Computed values

crystal, system, method, remark, E_des [eV]
otherwise clean GaP(110), "reaction H* → H(g) (desorption of a radical) at a surface Ga atom, a neighbouring P bears nothing, 1.25 nm² cell", rev-vdW-DF2//r²SCAN+rVV10, not checked against measurements, 1.60